| Formula | Symmetry | Case | Theory | Result |
|---|---|---|---|---|
| cubic AgSn₂ | Fm3̄m, No. 225 | -0.8% biaxial strain in the (111) plane | DFT-PBEsol | energy relative to the unstrained cell 0.348 meV/atom; mean in-plane stress, positive in tension 0.057 GPa |
| rhombohedral ordered Ga₀.₇₅Al₀.₂₅As₀.₅Sb₀.₅ | R3m, No. 160 | +1% uniaxial strain along [1-100] | DFT-r2SCAN | energy relative to the unstrained cell 0.747 meV/atom; uniaxial stress, positive in tension 0.943 GPa |
| orthorhombic ordered Mo₀.₂₅W₀.₇₅ | Immm, No. 71 | +1% biaxial strain in the (010) plane | EAM (force field) | energy relative to the unstrained cell 5.097 meV/atom; mean in-plane stress, positive in tension 5.035 GPa |
| FeSi-type PtAl | - | -1.6% biaxial strain in the (111) plane | EAM (force field) | energy relative to the unstrained cell 2.654 meV/atom; mean in-plane stress, positive in tension -1.716 GPa |
| tetragonal TiGeO₄ | I4̄m2, No. 119 | +1% biaxial strain in the (001) plane | DFT (LDA) | energy relative to the unstrained cell 2.046 meV/atom; mean in-plane stress, positive in tension 2.938 GPa |
| copper | - | +1% biaxial strain in the (110) plane | GFN1-xTB (tight binding) | energy relative to the unstrained cell 0.577 meV/atom; mean in-plane stress, positive in tension 0.764 GPa |
| hexagonal BaTiAs₂ | P6₃/mmc, No. 194 | +3.6% biaxial strain in the (0001) plane | DFT-PBEsol | energy relative to the unstrained cell 15.39 meV/atom; mean in-plane stress, positive in tension 2.830 GPa |
| 2H-CuAlO2 | P63/mmc | -2.4% biaxial strain in the (11-20) plane | MACE-MPA-0+D3(BJ) (machine-learned potential) | energy relative to the unstrained cell 17.81 meV/atom; mean in-plane stress, positive in tension -12.34 GPa |
| herzenbergite (tin(II) sulfide) | - | -3.6% biaxial strain in the (010) plane | MACE-MPA-0 (machine-learned potential) | energy relative to the unstrained cell 7.577 meV/atom; mean in-plane stress, positive in tension -1.447 GPa |
| CuAl2-type AgIn₂ | - | -3% biaxial strain in the (001) plane | PET-MAD-S 1.6 (machine-learned potential) | energy relative to the unstrained cell 9.466 meV/atom; mean in-plane stress, positive in tension -2.216 GPa |
| TeSeO6 | R-3 | +2.4% uniaxial strain along [0001], other dimensions held | DFT-PBEsol | energy relative to the unstrained cell 5.444 meV/atom; uniaxial stress, positive in tension 6.760 GPa |
| α-Sr2VO4 | I4/mmm | +3% biaxial strain in the (001) plane | PET-OMat-S (machine-learned potential) | energy relative to the unstrained cell 13.98 meV/atom; mean in-plane stress, positive in tension 5.120 GPa |